When MgCdSSe (P6_3mc, hexagonal) is calculated with BEEF-vdW, the reciprocal of the direction-averaged inverse hole effective mass is 0.395 m0. When SrAgF4 (I4/mcm) is calculated with DFT (PBEsol), the density of states within about 0.4 eV of the Fermi energy is 0.448 states/eV per atom, the isotropic shear modulus μ (Hill approximation) is 22.83 GPa, the VRH-averaged elastic modulus E is 61.34 GPa, the elastic constant C11 is 87.93 GPa, the elastic constant C12 is 49.36 GPa and the elastic constant C13 is 51.63 GPa.